| formula | space group | system | theory | remark | local moment on the solute [μB] | change in the total moment from the defect [μB] |
|---|---|---|---|---|---|---|
| Ni | Fm-3m | vanadium (V, which isn't a vacancy) on Ni's site next to a vacancy of Ni, in the lowest form on its migration path | RPBE | - | -0.7 | -4.7 |
| θ-tantalum mononitride | - | complex formed by rhenium replacing tantalum and a vacant tantalum site, in the lowest-lying minimum on its diffusion path | RPBE | not checked against measurements | 0.0 | 0.0 |